When an O atom (bonded to 3 In and 1 Ga; 3.93 Å from the defect) at interstitial H (charge +1; as a hydroxyl; nearest metals Ga at 2.5 Å, In at 2.5 Å, In at 2.6 Å, In at 2.6 Å and In at 3.1 Å) in amorphous In-Ga oxide (In:Ga = 3:1) is calculated with r²SCAN (remark: not checked against measurements; a learned potential made the glass; without the cell's charged background, about 0.2 eV higher per unit of positive charge; with the core hole its sign may differ), the initial-state ΔBE(O 1s) vs. the O mean in the defect-free film is 0.13 eV and the O 1s binding energy shift in the initial-state approximation, relative to the same atom without the defect is 0.05 eV.
We ran rev-vdW-DF2 on CH3C(CH)N* on NiSi(010) (Ni/Si termination, cell with b < a < c) (remark: this method missed its lab check) and found that its formation energy w.r.t. CH4(g) + NH3(g) + H2(g) is 2.46 eV.
We ran r²SCAN+rVV10 on the band of the antisymmetric W-F stretch of F bonded to Mo and W (2 modes per cell) at the reacting site before the step WF5* → WF4* + F* (earlier: WF6 dissociates at its bond to F) on Mo(110) (clean) (in-plane cell area of 1.1 nm²) (remark: not checked against measurements) and found that its absolute IR intensity A per cell (E-field perpendicular to the surface) is 0.3 km/mol.
We ran GGA-PBEsol on polar orthorhombic (space group No. 29) ZrO2 with Sr on 3.12% of cation sites, compensating V_O on 1.56% and uncompensated V_O on 3.12% of O sites (cell and ions relaxed to zero stress, single Zr31SrO61 SQS cell) (remark: not checked against measurements) and found that its ⟨ε^S⟩, static relative permittivity is 27.5, its average high-frequency dielectric constant ε_∞ is 5.96, its clamped static relative permittivity along a (long axis) is 23.1, its low-frequency dielectric constant along [010], clamped cell is 28.4 and its clamped static relative permittivity along the polar axis c is 31.0.
We ran PBEsol on HSE06 geometries on the (Ge_{Ga} + Fe_{Ga}) complex in beta-gallium(III) oxide (C2/m, No. 12) (charge +1, spin 5/2, on the Ga site with 4 O at a mean 1.84 Å and the Ga site with 6 O at a mean 2.00 Å, about C1 symmetry, nucleus: O with 2 Ga at 1.84 to 1.95 Å and 1 Fe at 1.93 Å, 1.93 Å from the atom with the most spin) and found that its ¹⁷O hyperfine coupling (A_xx + A_yy + A_zz)/3 is -13.6 MHz, its uniaxial hyperfine constant b of the oxygen-17 nucleus (A∥ = a + 2b) is -2.31 MHz, its eQV_zz/h at the ¹⁷O nucleus is 3.82 MHz and its integrated spin magnetization in the atom's Voronoi volume is 0.201 electrons.
We ran optB88-vdW//rev-vdW-DF2 on an adlayer of MeCp on Al-terminated D023-ZrAl3(110) (1.47 nm² cell) (remark: not checked against measurements) and found that its ΔE_f per adsorbate at 0.7 nm^-2 vs. CH4(g) and H2(g), mean is 5.22 eV, its ΔE_f per adsorbate at 1.4 nm^-2 vs. CH4(g) and H2(g), mean is 5.21 eV, its ΔE_f per adsorbate at 2.0 nm^-2 vs. CH4(g) and H2(g), mean is 5.21 eV, its ΔE_f per adsorbate at 2.7 nm^-2 vs. CH4(g) and H2(g), mean is 5.32 eV, its ΔE_f per adsorbate at 4.1 nm^-2 vs. CH4(g) and H2(g), mean is 5.61 eV and its ΔE_f per adsorbate at 4.8 nm^-2 vs. CH4(g) and H2(g), mean is 6.05 eV.
We ran r²SCAN on HSE06 geometries on the Mo_{Ti} defect in rutile titania (P42/mnm, No. 136) (charge 0, spin 1, about C2h symmetry, nucleus: O with 2 Ti at 1.89 to 1.95 Å and 1 Mo at 2.05 Å, 2.05 Å from the atom with the most spin, mean of 2 alike) and found that its integrated spin magnetization in the atom's Voronoi volume is 0.065 electrons.
When gaseous RhMeF2 (name: difluoro(methyl)rhodium) is calculated with binary-encounter-Bethe (BEB) theory on G0W0 levels//ωB97X-D3(BJ) (remark: not checked against measurements), the total electron-impact ionization cross section at 100 eV is 11.0 Å², the total electron-impact ionization cross section at 200 eV is 9.48 Å², the total electron-impact ionization cross section at 500 eV is 5.99 Å² and the total electron-impact ionization cross section at 1000 eV is 3.74 Å².
We ran rev-vdW-DF2//r²SCAN+rVV10 on the reaction Ru(dmbd)(CO)3 → Ru(dmbd)(CO)2* + CO* (dissociative adsorption; dmbd = 2,3-dimethylbutadiene) on bare Pt(111) (1.07 nm² cell) (remark: not checked against measurements; a bond of the adsorbed molecule has already changed; its electronic state is in doubt) and found that its energy of adsorption before reaction, with negative values for bound states is -2.40 eV.
When the Fe_{La} defect in A-lanthana (charge +2, spin 7/2, about Cs symmetry, nucleus: La with 7 O at 2.34 to 2.72 Å, 3.41 Å from the atom with the most spin, mean of 2 alike) is calculated with HSE (remark: hardly checked against measurements for such a metal; the isotropic part lacks core polarization), the isotropic hyperfine constant a_iso of ¹³⁹La is 4.03 MHz and the b(¹³⁹La) (A∥ = a_iso + 2b) is 0.54 MHz.
We ran r²SCAN+rVV10 on one HF molecule in BSG oxide with a 4:15 B-to-Si atomic ratio (simulation cell Si30B8O72) (at one cell's bottleneck, in a ring of 8 Si and 8 O atoms, centred 1.85 Å from the nearest atom of the undisturbed glass, closest contact H to O 1.63 Å) (remark: not checked against measurements; the glass is a bond-switching model) and found that its permeation activation energy E_P (maximum along the most favorable pathway through the glass, measured from the free gas) is -0.06 eV, its diffusion barrier (highest point on the lowest-barrier path through the glass, relative to the lowest-energy site) is 0.51 eV and its zero-point vibrational energy correction to the permeation barrier height is 0.08 eV.
We ran ωB97M-V with measured sublimation enthalpies on W deposition via WCl5(g) + 5/4 Si2H6(g) → W(s) + 5/2 SiCl2(g) + 15/4 H2(g) (remark: this method missed its lab check) and found that its enthalpy change of the reaction at 298 K is -0.87 eV.
We ran LAK with a full core hole on r²SCAN geometries on an O atom (neighbours Zn at 1.95 Å (which has 4 O), Zn at 1.99 Å (4 O), Zn at 2.01 Å (4 O), Zn at 2.11 Å (4 O)) in amorphous InGaZnO_x (In/Ga/Zn molar ratio 1/3/6) (sample 6, generated by quenching, no defect introduced, smeared by 1 eV, energy axis anchored to the peak position measured for ZnO) (remark: such values missed their lab check; a learned potential made the glass) and found that its rising-edge energy at 0.25 Mb in the O K-edge absorption spectrum is 532.00 eV, its E_centroid (O K-edge XAS, 528–548 eV) is 538.43 eV, its O K-edge XAS peak position (1st of 5 peaks) is 534.3 eV, its photon energy of O K-edge absorption peak 2 of 5 is 536.7 eV, its energy position of peak 3 of 5 in the O K-edge absorption spectrum is 540.3 eV and its O K-edge XAS peak position (4th of 5 peaks) is 542.5 eV.
When the etch step (*O)SiF3 + HF(g) → *OH + SiF4(g) (HF breaking the last Si-O back bond, with a neighbouring group of the surface as the proton's relay; once the site has reacted with 2 HF) on α-quartz SiO2(10-10) with 7.6 vicinal silanols per nm² (simulation cell of 1.31 nm²) is calculated with HSE06-D3(BJ)//r²SCAN+rVV10 with a ωB97M-V cluster correction (remark: not checked against measurements), the energy change on adsorption of the intact reactant (negative if bound) is -0.57 eV.
When polar orthorhombic HfO2 (space group 29) with cation-site La at 6.25% and compensating O vacancies on 1.56% of the O sublattice ((111)-oriented film at -2% biaxial strain, single Hf30La2O63 special quasirandom structure, lowest unconstrained polarization-switching path found for 32 formula units) is calculated with GGA-PBEsol (remark: not checked against measurements), the switching barrier E_b is 46.9 meV per formula unit.
When the band of the N-H stretch of weakly hydrogen-bonded NH bonded to two Si (9 modes per cell) on β-Si3N4(0001) with 6.0 F and 6.0 NH per nm² (in-plane cell area of 1.5 nm²) is calculated with GGA-PBEsol, the average length of the stretching bonds is 1.023 Å.